DFT results

Calculations on an O atom (neighbours Ga at 1.83 Å (which has 3 O), Ga at 1.87 Å (4 O), Zn at 1.94 Å (4 O); 2.93 Å from the defect) at an O vacancy (charge +1; the missing O was bonded to 2 In and 1 Ga; nearest metals Ga at 1.8 Å, In at 2.3 Å, In at 2.4 Å, Ga at 3.2 Å and In at 3.4 Å) in underdense amorphous InGaZnO4 of density 5.24 g/cm³ with HSE06 on r2SCAN geometries (remark: not checked against measurements; a learned potential made the glass; this form is never the stable one in HSE06) yield an isotropic component of the ¹⁷O hyperfine tensor of -60.5 MHz, a principal value of A(¹⁷O) with the smallest magnitude of -47.7 MHz, an intermediate-magnitude principal value of the ¹⁷O hyperfine tensor of -48.1 MHz and a principal ¹⁷O hyperfine coupling constant of largest magnitude of -85.6 MHz.